DFT results

Compound; Space group; System; Theory; Remark; Result; experiment
delafossite LaCuO2; -; (10-10) slab, 6.7 Å film; GGA-PBE; -; surface energy per unit area 1.11 J/m²; -
In2NP; R3m; (11-20) slab, 5.7 Å film; GGA-PBEsol; -; electron affinity (EA) 4.60 eV; -
GeBiInTe4; R3m; sheet, 1 layer; PBE+rVV10L; doubtful: it includes the strain energy of another functional's geometry; formation energy per atom -0.14 eV atom⁻¹; -
Heusler TiCo2Mn; Fm-3m; (110) slab, 8.3 Å film; GGA-PBE; doubtful; total magnetic moment per atom 1.11 μB/atom; -
Hf2CN; C2/m; -; GGA-PBE; -; density of states N(E) averaged over approximately E_F ± 0.4 eV 0.255 states/eV per atom; -
double perovskite Cs2AgInF6; -; (110) slab, 6.4 Å film; HSE06@PBE; -; calculated bandgap 4.46 eV; -
TiGe2SiO8; Pmmn; -; HSE; -; calculated bandgap 3.46 eV; -
Bi3SbSe3Te3; Cm; (010) slab, 4.2 Å film; GGA-PBEsol; -; "mean distance to the closest neighbouring atom 2.700 Å; vertical distance between the film's topmost and bottommost nuclei 4.324 Å; shortest interatomic contact 2.534 Å"; -
rutile vanadium dioxide; P4_2/mnm; (100) slab, 4.6 Å film; LDA; -; work function 5.64 eV; VO2 (P21/c): work function 4.81 eV
zinc-blende titanium monocarbide; F-43m; (110) slab, 8.3 Å film; HSE; doubtful: the step to a band edge, which was taken from another method's bands, may not hold here; IP 3.81 eV; -
NbSnSe2Te2; P2/m; sheet, 2 layers; PBE+D3(BJ); -; work function 5.14 eV; -
FePt2Ni4; R-3m; -; SevenNet-l3i5 (machine-learned potential); -; C44 54.63 GPa; -